Simulation summary

Formula & Space group & System & Method & Remark & Result \\
\hline
Al diffusion in bulk Ru & - & - & RPBE & the same calculation in r2SCAN missed its lab check & migration barrier of the Al_Ru–V_Ru complex 1.97 eV \\
wurtzite GaN & P63mc & Be on Ga's site, charge 0, spin 1/2, about C3v symmetry, nucleus: Be with 3 N at 1.71 Å, part of the defect, 2.65 Å from the atom with the most spin & r2SCAN on HSE06 geometries & - & ⁹Be Fermi contact parameter 1.66 MHz; axial hyperfine constant (A∥ − a$_{iso}$)/2 of the ⁹Be nucleus -0.47 MHz; ⁹Be quadrupole coupling constant 2.00 MHz; spin density integrated over the atom's Voronoi cell 0.002 electrons \\
zinc blende ZnO with Li on 4.17% of the cation sites and compensating vacancies on 2.08% of the O sites & - & stress-free, one quasi-random Zn46Li2O47 cell & r2SCAN+rVV10 & not checked against measurements & unit-cell edge length a 4.542 angstrom \\
hydroxylated α-Al2O3(0001), with 15.3 bridging OH per nm² & - & band of the antisymmetric Si-C stretch of CH3 bonded to Si (mixed with the rock of CH3 bonded to Si; one mode per cell) at the reacting site after the step O-H* + SiMe2(NMe2)2 → O-SiMe2(NMe2)* + HNMe2, 1.4 nm² cell & rev-vdW-DF2 & such values missed their lab check in r2SCAN+rVV10; the product may have lower forms & ω$_{harm}$ 651 1/cm \\